Simulation summary

r²SCAN run on Cd₂MnTe₃ (112̄0) surface (space group No. 156) finished: E_vac − E_VBM = 5.61 eV
r²SCAN run on tetragonal F₆KRb₂Sc (100) surface finished: E_vac − E_VBM = 7.80 eV
r2SCAN+D4 run on C₄F₁₂O₅Sb₂ (130) surface (space group No. 15) finished: E_vac − E_VBM = 8.41 eV
r²SCAN run on GaLiSi (210) surface (space group No. 216) finished: E_vac − E_VBM = 3.74 eV
r²SCAN run on LaCuNb2O7 (space group P4/mmm), (100) surface finished: E_vac − E_VBM = 4.73 eV
r²SCAN run on chalcopyrite BCuSe₂ (110) surface (space group No. 122) finished: E_vac − E_VBM = 5.28 eV
r²SCAN run on MgO₆Sr₂Te (110) surface (space group No. 12) finished: E_vac − E_VBM = 4.58 eV
r²SCAN run on Cu₂O₅V (110) surface (space group No. 58) finished: E_vac − E_VBM = 7.19 eV
r²SCAN run on InNbO₄ (010) surface (space group No. 13) finished: E_vac − E_VBM = 7.30 eV
r2SCAN+rVV10 run on AsMgPSi (010) surface (space group No. 9) finished: E_vac − E_VBM = 5.61 eV
r²SCAN run on CaO₃Sr₂ (010) surface (space group No. 70) finished: E_vac − E_VBM = 3.85 eV
r²SCAN run on CuIn₃Sb₂Te₂ (001) surface (space group No. 115) finished: E_vac − E_VBM = 5.42 eV
r²SCAN run on ClKO₂ (113) surface (space group No. 63) finished: E_vac − E_VBM = 4.26 eV
r²SCAN run on BaCa₂O₃ (101̄2) surface (space group No. 164) finished: E_vac − E_VBM = 3.72 eV
r²SCAN run on MgAl2Te4 (space group I-4), (100) surface finished: E_vac − E_VBM = 5.63 eV
r2SCAN+U run on PbMn2O6 (space group P-31m), (10-12) surface finished: E_vac − E_VBM = 6.97 eV